Simulation summary

Hg3V2O6 (space group P-1)
functional: HSEsol
theoretical E_gap: 1.85 eV

cesium potassium antimonide (Cs2KSb) (space group P6_3/mmc, #194)
functional: HSE06+D3
theoretical E_gap: 0.91 eV